Within transition-state theory on rev-vdW-DF2//r2SCAN+rVV10 (no better than guessing on published processes), the initial uptake of RuO4 after the inhibitor butylphosphonic acid (100 Pa; a full layer wherever it stays) on bare TiN(100) versus amorphous SiO2 with 4.1 OH per nm² (precursor at 10 Pa) (remark: this method missed its lab check on sticking probabilities; first steps on ideal surfaces, not a film's selectivity; one patch of a glass that a learned potential made; the slab has a lower form; this approach missed its lab check on selectivity; uptake on TiN(100) is rough) is found to have a log10 of the uptake rate on TiN(100) over that on SiO2 at 150 °C of -3.1 and a log10 of the uptake rate on TiN(100) over that on SiO2 at 250 °C of -2.7.